Ag2MoI4O14 (space group C2/c), on the r2SCAN structure by G0W0 from PBE => computed band gap 3.88 eV